* ZrPtGa (P-62c), Y incorporated on the Zr sublattice, 1 of 12 replaced: r2SCAN substitution energy -0.14 eV
* Ba2Pt3 (Cmce), (110) slab, d_slab = 4.9 Å: r2SCAN electron affinity 2.62 eV